Computed values

r2SCAN+rVV10 with HSE06 band edges gives Li on Mg's site in Ba2MgBiSb (Cmc21) (in the growth that favours it most) a formation energy with Fermi level at valence band top (charge 0) of 0.88 eV and a formation energy with Fermi level at valence band top (charge -1) of 0.91 eV. r2SCAN with HSE06 band edges gives a Sc self-interstitial in Lu3ScO6 (lutetium scandium oxide) (#148) (optimal growth conditions for forming the defect) a formation energy with Fermi level at valence band top (charge -3) of 22.48 eV. hybrid DFT (HSE06) predicts that F at the Te position in ordered Hg0.5Cd0.5Te (#156) (1a position with (x, y, z) = (0, 0, 0.37)) has a transition level above valence band (+1/0) of 0.61 eV and a transition level below conduction band (+1/0) of 0.00 eV. hybrid DFT (HSE06) gives a (101) slab of Mg2ZnTe3 (magnesium zinc telluride) (#9) (top layer Mg2ZnTe3, then Mg2ZnTe3, from the bulk band edges) an ionization energy of 6.11 eV. r2SCAN with HSE06 band edges predicts that Nb on Hf's site in Hf7TiO16 (P1) (site 1a at 0.48 0.48 0.5) has an emission width at 300 K (hole capture at charge 0) of 0.53 eV. DFT (r2SCAN) gives B6HfO18Sr7 (#148) a formation energy of -3.13 eV/atom. r2SCAN+rVV10 predicts that Br3LaNY (#12) has a layer thickness between outermost nuclei of 5.87 Å, a layer spacing in the crystal of 8.11 Å and a shortest contact between layers of 3.64 Å. hybrid DFT (HSE06) gives C vacancy in 4H-SiC (P63mc) (remark: shallow levels aren't counted) a highest stable charge of 2 e and a lowest stable charge of -2 e. hybrid DFT (HSE06) predicts that ordered CuAlSe1.5S0.5 (110) (#5) (top layer S, then Al, from the bulk band edges) has an ionization energy of 6.14 eV. DFT (r2SCAN) predicts that the (100) surface of HgZnS2 (Pmc21) (ending in HgS over ZnS and, on the other side, ending in ZnS over HgS) has a mean surface energy of 0.32 J/m² and a mean tensile surface stress averaged over directions of 0.2 N/m. DFT (r2SCAN) predicts that a neutral vacancy on the Ni sublattice in NiB (nickel boride) (#63) (in the nickel-rich limit) has a formation energy of 1.75 eV. DFT (r2SCAN) gives a (100) slab of Ni2Zn3Ge (nickel zinc germanide) (#227) (top layer 4 Zn, then Zn and, on the other side, top layer Zn, then 2 Ni) a mean surface energy of 1.25 J/m² and a mean tensile surface stress averaged over directions of 1.3 N/m. DFT (r2SCAN) gives F on O's site next to a vacancy of Sn in rutile SnO2 (P42/mnm) (remark: the host may rearrange around F_O–v_Sn(0); F_O–v_Sn can rearrange into a lower defect) a transition level above valence band (0/-2) of 0.95 eV. r2SCAN with HSE06 band edges predicts that P at the S position in In6S7 (indium sulfide) (#11) (Wyckoff 2e, x = 0.24, y = 0.25, z = 0.23) (remark: further charges may be stable) has a zero phonon line (electron capture at charge 0) of 0.63 eV, a relaxation energy (electron capture at charge 0) of 0.27 eV, a mean phonon energy (electron capture at charge 0) of 24 meV, a lower bound on the Huang Rhys factor (electron capture at charge 0) of 11.0, a classical barrier to nonradiative capture (electron capture at charge 0) of 0.12 eV and an emission peak if radiative (electron capture at charge 0) of 0.36 eV. r2SCAN+rVV10 with HSE06 band edges predicts that Li at the Zn position in ordered Mg0.75Zn0.25Se (#215) (optimal growth conditions for forming the defect) (remark: further charges may be stable) has a formation energy with Fermi level at valence band top (charge +1) of 1.36 eV, a formation energy with Fermi level at valence band top (charge 0) of 0.99 eV and a formation energy with Fermi level at valence band top (charge -1) of 1.80 eV. hybrid DFT (HSE06) gives a (001) slab of Y3BiO3 (yttrium bismuth oxide) (#12) (top layer Y, then O, from the bulk band edges) an ionization energy of 2.15 eV.